DFT results

With DFT-HSE06, we obtain for Hg on Al's site in wurtzite AlN (P63mc) (net spin 1 μB at charge 0 and 0 μB at charge -1) an E(0/-) - E_VBM of 1.22 eV and an E_CBM - E(0/-) of 4.38 eV.
Calculations on the N interstitial next to the O interstitial in 4H-SiC (lowest-energy configuration for each charge state) with DFT-r2SCAN (remark: not checked against measurements) yield an E(2+/+) - E_VBM of 0.16 eV, a pressure coefficient of ε(+2/+1) − E_V of 2 meV/GPa and a rate of change with pressure of E_C − E_T for the (+2/+1) level of 0 meV/GPa.
Calculations on substitutional Sc on the W site in 2H-WSe2 (P6_3/mmc) with r²SCAN+rVV10 with HSE06 band edges (remark: less sure for a partly filled d or f shell; a charge may not be stable; this method missed its lab check) yield an E(2-/3-) - E_VBM of 1.42 eV and an E_CBM - E(2-/3-) of 0.09 eV.
With G0W0@r²SCAN + r²SCAN relaxation energies, we obtain for substitutional Mo on the Zr site in TiZrPb2O6 (R3m) (remark: less sure for a partly filled d or f shell; a charge may not be stable; the host's gap is unsure; not converged with the cell's size; not checked against measurements) an E(2+/+) - E_VBM of 2.55 eV.
Calculations on selenium substituting for tungsten in a free-standing 2H Janus WSSe single layer with rev-vdW-DF2 (remark: an unsure charge correction; such values missed their lab check) yield an E(-/2-) - E_VBM of 2.25 eV, an E_CBM - E(-/2-) of -0.50 eV and a (-1/-2) transition level referenced to vacuum of -3.39 eV.
Calculations on free-standing 1T-SnS2 monolayer with Al at the Sn site with r²SCAN+rVV10 + spin-orbit coupling (remark: one charge is never the lowest in HSE06 (negative U); such values missed their lab check) yield an E(+/0) - E_VBM of 0.77 eV, an E_CBM - E(+/0) of 1.18 eV, a (+1/0) transition level referenced to vacuum of -6.34 eV, an E(0/-) - E_VBM of 0.44 eV, an E_CBM - E(0/-) of 1.51 eV and a (0/-1) transition level referenced to vacuum of -6.67 eV.
With DFT-HSE06, we obtain for P on S's site in free-standing monolayer PdS2 (pentagonal) (remark: such values missed their lab check) an E(0/-) - E_VBM of 1.67 eV, an E_CBM - E(0/-) of 0.52 eV and a (0/-1) transition level referenced to vacuum of -4.53 eV.
Calculations on Si on Ga's site next to a vacancy of O in InGaZnO4 (P2/m) (with its cations ordered, on the O site with 2 Ga + 2 Zn neighbours at a mean 1.99 Å, net spin 1 μB at charge +2 and 0 μB at charge +1, in a metastable form at charge +2) with HISS (remark: one charge is never the lowest (negative U); the pair isn't bound at some charges; this method missed its lab check) yield an E(2+/+) - E_VBM of 2.38 eV and an E_CBM - E(2+/+) of 1.67 eV.
With r²SCAN+rVV10 with HSE06 band edges, we obtain for Ti on Sb's site in rhombohedral Sb2Te3 (R-3m) (remark: an unsure finite-size correction; spin-orbit coupling matters here, and is left out; less sure for a partly filled d or f shell; this method missed its lab check) an E(+/0) - E_VBM of 0.22 eV and an E_CBM - E(+/0) of 0.21 eV.
With r²SCAN with HSE06 band edges, we obtain for substitutional Ge on the Ta site in B-Ta2O5 (remark: a charge may not be stable; the host's gap is unsure; the carriers probably lie mostly on the host's atoms; this method missed its lab check) an E(0/-) - E_VBM of 1.04 eV, an E_CBM - E(0/-) of 3.70 eV, an E(-/3-) - E_VBM of 4.41 eV and an E_CBM - E(-/3-) of 0.33 eV.
Calculations on substitutional F on the O site next to the O vacancy in m-HfO2 (lowest-energy configuration for each charge state) with DD-r²SCAN (remark: not checked against measurements) yield an E(0/-) - E_VBM of 5.94 eV, a pressure coefficient of ε(0/-1) − E_V of 13 meV/GPa and a rate of change with pressure of E_C − E_T for the (0/-1) level of -5 meV/GPa.
Calculations on Gd on Ti's site in rutile TiO2 (P42/mnm) with DFT-HSE06 (remark: the host's gap is unsure; not checked against measurements; 4f levels left out) yield an E(+/-) - E_VBM of 0.78 eV and an E_CBM - E(+/-) of 2.63 eV.